Relaxed structures from a DFT study of N on As's site next to Se on As's site in GaAs (F-43m)

They can include metastable forms, forms that only their symmetry keeps from distorting, and reference structures, such as a clean host or a free molecule. Many lattices were held, and may come from another functional. Learned potentials proposed many of the starting structures, and made any amorphous part.

A supercell with the defect (30 As, 32 Ga, 1 N and 1 Se atoms, charge +1), relaxed in r2SCAN:
64
Lattice="0 0 -11.3358 11.3362 0 0 0 -11.3362 0" pbc="T T T"
Ga 8.54 -8.54 -11.325
Ga 5.723 -5.725 -11.284
As 1.408 -9.98 -9.987
As 1.397 -4.184 -9.991
As 4.184 -1.398 -9.992
As 9.979 -1.409 -9.987
As 7.082 -9.922 -9.92
As 4.232 -7.089 -9.917
As 9.921 -7.083 -9.92
As 7.087 -4.233 -9.919
Ga 2.817 -11.325 -8.511
Ga 8.528 -11.332 -8.531
Ga 5.67 -8.503 -8.494
Ga 11.332 -8.528 -8.531
Ga 8.503 -5.669 -8.494
Ga 2.827 -5.624 -8.53
Ga 5.625 -2.827 -8.531
Ga 11.325 -2.816 -8.51
As 4.238 -9.924 -7.083
As 9.919 -9.919 -7.087
As 1.412 -7.076 -7.09
As 7.082 -7.082 -7.084
As 4.237 -4.237 -7.087
As 9.924 -4.238 -7.083
As 1.406 -1.406 -7.085
As 7.076 -1.412 -7.09
Ga 11.326 -11.325 -5.657
Ga 8.498 -8.497 -5.673
Ga 5.66 -5.66 -5.683
Ga 2.824 -2.823 -5.668
Ga 5.635 -11.334 -5.64
Ga 2.823 -8.527 -5.642
Ga 11.335 -5.634 -5.639
Ga 8.527 -2.823 -5.642
As 7.081 -9.922 -4.251
As 4.255 -7.084 -4.25
As 9.922 -7.081 -4.25
As 1.416 -9.98 -4.188
As 7.084 -4.254 -4.25
As 1.41 -4.159 -4.181
As 4.159 -1.409 -4.181
As 9.98 -1.416 -4.188
Ga 2.774 -5.704 -2.887
Ga 5.704 -2.773 -2.886
Ga 8.51 -11.331 -2.842
Ga 5.63 -8.543 -2.837
Ga 11.332 -8.509 -2.841
Ga 8.543 -5.629 -2.837
Ga 0.198 -2.61 -2.619
Ga 2.61 -0.197 -2.619
As 4.179 -9.986 -1.421
As 9.979 -9.979 -1.419
As 1.413 -7.088 -1.4
As 7.106 -7.106 -1.44
Se 4.198 -4.198 -1.405
As 9.986 -4.179 -1.42
N 1.408 -1.408 -1.416
As 7.089 -1.412 -1.401
Ga 0.19 -0.191 -0.207
Ga 2.534 -2.535 -0.143
Ga 5.657 -11.318 -0.007
Ga 2.835 -8.522 -0.001
Ga 11.317 -5.657 -0.007
Ga 8.522 -2.835 -0.001

A supercell with the defect (30 As, 32 Ga, 1 N and 1 Se atoms, charge +1), relaxed in HSE06:
64
Lattice="0 0 -11.3358 11.3362 0 0 0 -11.3362 0" pbc="T T T"
Ga 8.539 -8.539 -11.328
Ga 5.719 -5.719 -11.289
As 1.408 -9.981 -9.988
As 1.401 -4.182 -9.994
As 4.182 -1.401 -9.994
As 9.981 -1.409 -9.988
As 7.082 -9.922 -9.921
As 4.232 -7.086 -9.92
As 9.921 -7.083 -9.921
As 7.086 -4.231 -9.92
Ga 2.818 -11.327 -8.51
Ga 8.529 -11.333 -8.532
Ga 5.67 -8.502 -8.496
Ga 11.333 -8.529 -8.532
Ga 8.503 -5.669 -8.496
Ga 2.828 -5.625 -8.531
Ga 5.625 -2.828 -8.531
Ga 11.327 -2.818 -8.51
As 4.238 -9.923 -7.084
As 9.919 -9.919 -7.088
As 1.412 -7.075 -7.091
As 7.083 -7.082 -7.084
As 4.238 -4.238 -7.087
As 9.924 -4.239 -7.084
As 1.408 -1.407 -7.084
As 7.075 -1.413 -7.091
Ga 11.327 -11.327 -5.656
Ga 8.499 -8.499 -5.672
Ga 5.663 -5.662 -5.682
Ga 2.826 -2.826 -5.666
Ga 2.823 -8.528 -5.642
Ga 0 -5.634 -5.638
Ga 8.528 -2.823 -5.642
Ga 5.634 0.001 -5.638
As 7.081 -9.923 -4.251
As 4.255 -7.085 -4.25
As 9.922 -7.081 -4.251
As 1.416 -9.981 -4.186
As 7.085 -4.255 -4.25
As 1.409 -4.158 -4.178
As 4.157 -1.409 -4.178
As 9.981 -1.417 -4.186
Ga 2.777 -5.703 -2.885
Ga 5.703 -2.776 -2.885
Ga 8.509 -11.333 -2.841
Ga 5.629 -8.545 -2.836
Ga 11.333 -8.508 -2.841
Ga 8.546 -5.629 -2.836
Ga 0.201 -2.605 -2.614
Ga 2.605 -0.2 -2.614
As 4.176 -9.988 -1.421
As 9.979 -9.979 -1.419
As 1.414 -7.088 -1.401
As 7.104 -7.104 -1.441
Se 4.194 -4.194 -1.406
As 9.988 -4.177 -1.421
N 1.405 -1.405 -1.413
As 7.088 -1.414 -1.401
Ga 0.191 -0.192 -0.209
Ga 2.528 -2.528 -0.144
Ga 5.657 -11.319 -0.006
Ga 2.835 -8.523 0
Ga 11.319 -5.657 -0.006
Ga 8.523 -2.835 -0.001

A supercell with the defect (30 As, 32 Ga, 1 N and 1 Se atoms, charge +1), relaxed in PBEsol:
64
Lattice="0 0 -11.3358 11.3362 0 0 0 -11.3362 0" pbc="T T T"
Ga 8.54 -8.54 -11.326
Ga 5.718 -5.718 -11.29
As 1.408 -9.983 -9.989
As 1.397 -4.183 -9.994
As 4.181 -1.398 -9.995
As 9.983 -1.408 -9.989
As 7.082 -9.922 -9.921
As 4.231 -7.087 -9.919
As 9.921 -7.083 -9.921
As 7.087 -4.231 -9.919
Ga 2.817 -11.327 -8.51
Ga 8.531 -11.333 -8.533
Ga 5.67 -8.502 -8.496
Ga 11.333 -8.53 -8.533
Ga 8.503 -5.669 -8.496
Ga 2.827 -5.623 -8.532
Ga 5.623 -2.827 -8.532
Ga 11.327 -2.817 -8.509
As 4.237 -9.922 -7.084
As 9.919 -9.919 -7.088
As 1.411 -7.074 -7.092
As 7.083 -7.083 -7.084
As 4.238 -4.238 -7.086
As 9.924 -4.238 -7.083
As 1.407 -1.407 -7.083
As 7.075 -1.411 -7.092
Ga 11.327 -11.327 -5.656
Ga 8.499 -8.499 -5.672
Ga 5.663 -5.662 -5.683
Ga 2.826 -2.826 -5.665
Ga 5.633 -11.335 -5.637
Ga 2.824 -8.526 -5.642
Ga 0 -5.633 -5.636
Ga 8.527 -2.824 -5.642
As 7.081 -9.922 -4.251
As 4.256 -7.084 -4.25
As 9.922 -7.081 -4.251
As 7.084 -4.255 -4.25
As 1.418 -9.98 -4.187
As 1.407 -4.155 -4.177
As 4.155 -1.406 -4.178
As 9.98 -1.418 -4.187
Ga 2.778 -5.701 -2.883
Ga 5.701 -2.777 -2.883
Ga 8.508 -11.333 -2.84
Ga 5.628 -8.545 -2.836
Ga 11.333 -8.508 -2.84
Ga 8.546 -5.627 -2.836
Ga 0.202 -2.602 -2.613
Ga 2.603 -0.201 -2.613
As 4.176 -9.99 -1.422
As 9.98 -9.98 -1.418
As 1.415 -7.09 -1.399
As 7.106 -7.106 -1.442
Se 4.195 -4.195 -1.402
As 9.99 -4.176 -1.422
N 1.405 -1.405 -1.418
As 7.09 -1.415 -1.4
Ga 0.196 -0.196 -0.212
Ga 2.529 -2.529 -0.148
Ga 5.659 -11.319 -0.008
Ga 2.836 -8.524 0.001
Ga 11.318 -5.659 -0.008
Ga 8.524 -2.836 0

A supercell with the defect (30 As, 32 Ga, 1 N and 1 Se atoms, charge +1), relaxed in RPBE:
64
Lattice="0 0 -11.3358 11.3362 0 0 0 -11.3362 0" pbc="T T T"
Ga 2.836 -8.524 -11.334
Ga 8.539 -8.539 -11.33
Ga 5.719 -5.719 -11.293
Ga 8.524 -2.836 -11.335
As 1.404 -9.982 -9.987
As 1.403 -4.186 -9.993
As 4.185 -1.404 -9.993
As 9.982 -1.405 -9.988
As 7.083 -9.921 -9.921
As 4.231 -7.086 -9.919
As 9.921 -7.083 -9.92
As 7.086 -4.231 -9.919
Ga 2.818 -11.328 -8.511
Ga 8.53 -11.335 -8.533
Ga 5.669 -8.502 -8.496
Ga 11.335 -8.529 -8.532
Ga 8.502 -5.668 -8.497
Ga 2.826 -5.623 -8.531
Ga 5.624 -2.826 -8.531
Ga 11.328 -2.818 -8.511
As 4.239 -9.924 -7.084
As 9.919 -9.919 -7.088
As 1.412 -7.075 -7.091
As 7.083 -7.083 -7.084
As 4.238 -4.238 -7.085
As 9.924 -4.239 -7.084
As 1.407 -1.407 -7.084
As 7.075 -1.412 -7.091
Ga 11.326 -11.326 -5.657
Ga 8.499 -8.498 -5.672
Ga 5.663 -5.662 -5.682
Ga 2.825 -2.825 -5.666
Ga 2.822 -8.526 -5.642
Ga 0.002 -5.633 -5.637
Ga 8.526 -2.822 -5.642
Ga 5.633 -0.002 -5.637
As 7.08 -9.922 -4.251
As 9.922 -7.08 -4.251
As 1.42 -9.979 -4.188
As 4.256 -7.083 -4.25
As 7.083 -4.256 -4.25
As 1.402 -4.155 -4.178
As 4.155 -1.402 -4.178
As 9.979 -1.42 -4.188
Ga 2.776 -5.7 -2.884
Ga 5.7 -2.775 -2.884
Ga 8.507 -11.332 -2.841
Ga 5.627 -8.546 -2.835
Ga 11.333 -8.506 -2.841
Ga 8.546 -5.626 -2.835
Ga 0.195 -2.606 -2.617
Ga 2.606 -0.195 -2.617
As 4.177 -9.989 -1.424
As 9.98 -9.979 -1.417
As 1.415 -7.09 -1.398
As 7.106 -7.106 -1.445
Se 4.196 -4.196 -1.398
As 9.989 -4.177 -1.424
N 1.407 -1.407 -1.418
As 7.09 -1.415 -1.399
Ga 0.191 -0.191 -0.208
Ga 2.537 -2.538 -0.144
Ga 5.659 -11.319 -0.007
Ga 11.319 -5.659 -0.007
